compound; symmetry; case; functional; minimum B-O bond distance at the defect site [angstrom]; ⟨d(Li–O)⟩ over 4 O neighbors of the defect Li [angstrom]
wurtzite BeO; P63mc; B on Be's site next to Li on Be's site, charge 0, Cs symmetry; HSE06 at r2SCAN's lattice; 1.453; 1.815